First-principles data

When BaCu2 (P6/mmm, No. 191) is calculated with DFT (PBEsol), the cell volume per atom is 23.4 Å³ per atom. We ran SevenNet-0 (machine-learned potential) on Pd7PtIn4 (P-1, No. 2) and found that its transverse wave speed c_T in a polycrystalline solid is 1.495 km s⁻¹ and its elastic-constant Debye temperature T_D is 195.7 K. When MgLu2GeO6 (R3, No. 146) is calculated with r2SCAN+D3(BJ)-ATM, the theoretical minimum direct band gap is 5.029 eV. We ran TASK on SnCl3 (C2/m, No. 12) (at 8 GPa) (remark: doubtful: the cells may differ in a second way, such as a distortion that only some of them made, so their differences needn't come from the stated change) and found that its theoretical minimum direct band gap is 2.461 eV. When TaNbRh4Al6 (I4/mmm) is calculated with DFT (r2SCAN), the electronic density of states near the Fermi level (within about 0.4 eV) is 0.345 states/eV per atom, the maximum phonon frequency at Γ (simulation cell) is 403.2 cm-1 and the energy of mixing ΔE_mix (reference states: NbRh2Al3 and TaRh2Al3, both in space group P4/mmm) is 2.139 meV atom⁻¹. We ran HSE12 on ordered ScAuSn0.5Ge0.5 (P-4m2, No. 115) and found that its theoretical band gap is 0.51 eV. When CaCoGeSi2 (I4mm) is calculated with DFT-LDA, the formation energy from the elements is -0.60 eV per atom. We ran hybrid DFT (HSE06) on BaSrLaNbO6 (Cm, No. 8) (remark: doubtful) and found that its effective mass of electrons is 0.93 m_0. When ZrNbMo (P3m1, No. 156) is calculated with DFT (PBEsol), the elastic-constant Debye temperature T_D is 250.8 K. When Co2CuAl (I4/mmm, No. 139) is calculated with HISS (remark: doubtful: the cell isn't fully relaxed), the electronic density of states near the Fermi level (within about 0.2 eV) is 0.244 states/eV per atom, the degree of spin polarisation around E_F is -7.91 % and the largest single-site spin moment (m_max) is 2.159 Bohr magnetons. When CsTl2NbSe4 (I-42m) is calculated with DFT (PBEsol), the static dielectric constant is 14.7. When WRu3Si4 (R3, No. 146) (shear strain of +2.25% between the [11-20] and [1-100] directions) is calculated with hybrid DFT (HSE06), the theoretical band gap is 0.00 eV.